DFT results

Q: What does DFT-r2SCAN give for Ru4Si3Ge3 in C222?
A: The mean electron mass is 1.61 electron masses.

Q: What does DFT-r2SCAN give for substitutional chromium (CrMn) in manganese in Fm$\bar{3}$m, #225 (1 in every 27 substituted)?
A: The density of states within about 0.4 eV of the Fermi level is 1.306 states/eV per atom.

Task: estimate the DFT-r2SCAN result for the (10$\bar{1}$0) facet of LaScPt$_{2}$Ge$_{2}$ (lanthanum scandium platinum germanide) in P$\bar{3}$m1, #164 (15.1 Å thin film).
Answer: density of states within about 0.2 eV of the Fermi level 0.480 states/eV per atom

Task: estimate the BEEF-vdW result for an antimony-on-niobium substitution (SbNb) (next to 1 C and 5 N) in C$_{2}$N$_{6}$Nb$_{3}$Ti$_{5}$ in Pm, #6 (1 in every 6 substituted).
Answer: density of states within about 0.4 eV of the Fermi level 0.414 states/eV per atom

Task: estimate the DFT-HSE06 result for the (100) facet of CsAuSe$_{3}$ (cesium gold selenide) in C2/c, #15 (9.1 Å thin film).
Answer: calculated band gap 2.19 eV

Q: What does r2SCAN+rVV10 give for Ca2LaN2 in C2/m?
A: The density of states within about 0.4 eV of the Fermi level is 0.174 states/eV per atom.

Task: estimate the DFT-r2SCAN result for the (110) surface of Ca2PtPd in Fm-3m (7.3 Å film).
Answer: work function 3.33 eV

Q: What does HISS give for the (10-11) surface of Ta7Ni6 in R-3m (12.5 Å film)?
A: The calculated band gap is 0.00 eV.

Q: What does optB88-vdW give for CaHf$_{5}$Al$_{2}$N$_{2}$ (calcium hafnium aluminum nitride) in P1, #1 (two dopants in close proximity) (remark: doubtful: it includes the strain energy of another functional's geometry)?
A: The interaction energy of the pair (negative for attraction) is -0.106 eV.

Task: estimate the DFT-r2SCAN result for TiMn$_{2}$Co$_{6}$As$_{6}$ (titanium manganese cobalt arsenide) in R$\bar{3}$, #148.
Answer: energy of formation -0.24 eV per atom

Task: estimate the rVV10 result for a bismuth-on-tin substitution (BiSn) in Sn$_{2}$WMo$_{2}$S$_{10}$ (tin tungsten molybdenum sulfide) in P1, #1 (1 in every 4 substituted).
Answer: substitution energy 0.38 eV

Q: What does DFT-PBEsol give for neutral gold on the strontium site (AuSr) in Sr$_{2}$AuSb (strontium gold antimonide) in P4/mmm, #123 (32 atoms/cell)?
A: The density of states within about 0.4 eV of the Fermi level is 0.329 states/eV per atom.